Calculated properties

Calculations on an interstitial Mn atom in diamond cubic silicon (space group Fd-3m) (charge 0, spin 3/2, about C3v symmetry, nucleus: Si with 4 Si at 2.34 to 2.40 Å and 1 Mn at 2.78 Å, 2.78 Å from the atom with the most spin, mean of 3 alike) with HSE06 (remark: the isotropic part lacks core polarization) yield a smallest-magnitude principal value of the ²⁹Si hyperfine tensor of -2.52 MHz, a ²⁹Si hyperfine parameter A2 (principal values ordered by magnitude) of -4.43 MHz and a silicon-29 hyperfine interaction along the principal axis of strongest coupling of -5.26 MHz.
With r2SCAN with semicore states, we obtain for an O atom (bonded to 2 In and 1 Zn at 2.00 to 2.08 Å) in amorphous InGaZnO4 of low density (5.24 g/cm³) (defect-free, quenched sample 8) (remark: such values missed their lab check; a learned potential made the glass) a ¹⁷O quadrupole coupling C_Q (eQV_zz/h) of 6.01 MHz.
Calculations on gaseous MoCp2Cl2 (p = 10 Pa, p(N2) = 100 Pa) with unimolecular rate theory on PBE0-D3(BJ) (remark: the same calculation in ωB97M-V missed its lab check on main-group rates; the fastest channel needs a change of spin, so may be far slower) yield a lg(k_upper / s⁻¹) at 100 °C, one-step unimolecular decomposition, sum over channels of -11.5, a lg(k_upper / s⁻¹) at 200 °C, one-step unimolecular decomposition, sum over channels of -4.4, a lg(k_upper / s⁻¹) at 300 °C, one-step unimolecular decomposition, sum over channels of 0.2, a lg(k_upper / s⁻¹) at 400 °C, one-step unimolecular decomposition, sum over channels of 3.4 and a T(k_tot,upper = 0.01 s⁻¹) for one-step unimolecular decomposition of 245 °C.
With HSE06 on r2SCAN geometries, we obtain for an O atom (bonded to 2 In and 1 Ga at 1.84 to 2.23 Å) in amorphous In-Ga-Zn oxide (In:Ga:Zn = 4:2:3) (defect-free, quenched sample 2) (remark: such values missed their lab check; a learned potential made the glass; the sign means little, as η is near 1) a ¹⁷O quadrupole coupling C_Q (eQV_zz/h) of 4.77 MHz.
With rev-vdW-DF2//r2SCAN+rVV10, we obtain for the reaction AsH3(g) + Cl* → AsH2* + HCl(g) (exchange with a surface group; the molecule's H atom bonds to the surface group's Cl atom, and the rest of the molecule stays on the surface) at a surface In atom on otherwise clean InP(001)-2×4 with mixed dimers (a neighbouring P bears H, 2.77 nm² cell) (remark: not checked against measurements; the barrier may be largely the molecule's release from another site) an activation barrier from the adsorbed state of 0.79 eV, a saddle-point energy relative to the separated reactants of 0.38 eV, a backward barrier from the adsorbed products of 0.02 eV and an overall barrier height, largest energy difference between any state and a later, higher one, counting desorption of 1.06 eV.
With optB86b-vdW, we obtain for a parallel bilayer of WS2 in AbA BcB stacking (at +4% biaxial strain, sites lettered from the bottom, anions in capitals) (remark: not checked against measurements) a valence-band maximum (VBM) vs. vacuum above the slab of -5.338 eV and a CBM energy referenced to the top-surface vacuum level of -4.740 eV.
With r2SCAN, we obtain for a Ga atom (neighbours O at 1.83, 1.85, 1.95 and 1.96 Å; nearest metal Zn at 2.91 Å; 7.13 Å from the defect) at an O vacancy holding one H (charge 0; as H on metal; the missing O was bonded to 2 Ga and 1 Zn; nearest metals Ga at 1.9 Å, Zn at 1.9 Å, Ga at 2.5 Å, Ga at 3.2 Å and In at 3.4 Å) in non-crystalline In–Ga–Zn oxide with [In]:[Ga]:[Zn] = 1:3:2 (remark: not checked against measurements; a learned potential made the glass; this method's Ga and In couplings were 30 to 70% too small in two measured radicals; the isotropic part lacks core polarization; this form is never the stable one in HSE06) an A_iso(⁶⁹Ga) of 47.6 MHz, a ⁶⁹Ga hyperfine tensor principal component with the smallest absolute value of 46.2 MHz, an intermediate-magnitude principal component of the gallium-69 hyperfine interaction of 46.4 MHz and a largest-magnitude principal value of the ⁶⁹Ga hyperfine tensor of 50.3 MHz.
With rev-vdW-DF2//r2SCAN+rVV10, we obtain for the initially bare NiSi(010) surface (Pnma, shortest axis b) at an adsorbed Br coverage of 7.1 nm⁻² (cell area 1.13 nm²) (remark: a rebuilt layer, which a real surface needn't reach; the starting surface has a lower form) an E_vac − EF of 5.17 eV and a work function shift with respect to the unmodified surface of 0.30 eV.
With LAK on r2SCAN geometries, we obtain for an O atom (bonded to 2 In and 1 Zn; 3.96 Å from the defect) at interstitial H (charge -1; as H on metal; nearest metals In at 2.0 Å, In at 2.0 Å, Zn at 2.4 Å, Zn at 2.8 Å and In at 3.6 Å) in non-crystalline In–Ga–Zn oxide with [In]:[Ga]:[Zn] = 5:1:3 (remark: such values missed their lab check; a learned potential made the glass; usually not the lowest form at this charge) a ¹⁷O quadrupole coupling C_Q (eQV_zz/h) of 4.06 MHz.
Calculations on the transition state of the gas-phase protolysis TiCl4 + (CH3)3CNH2 → Ti((CH3)3CNH)Cl3 + HCl (singlet path) with ωB97X-D3(BJ) yield an imag. freq. (abs. value) of 690 1/cm and a net charge of the first reactant fragment from Hirshfeld population analysis of -0.18 e.
With ωB97M-V//ωB97X-D3(BJ), we obtain for the reaction IrFCl⁺(g) → IrCl(g) + F⁺(g) (remark: not checked against measurements) a D(0 K) of 11.77 eV.
With r2SCAN, we obtain for sigma-5 (210)[001] symmetric tilt grain boundary in fcc Rh with Mg impurity (one solute per 0.81 nm² of boundary area) (remark: not checked against measurements; the host has moments that may be an artifact) an energy change on moving the solute from a substitutional site in bulk Rh to its most stable site on either fracture surface of -1.19 eV.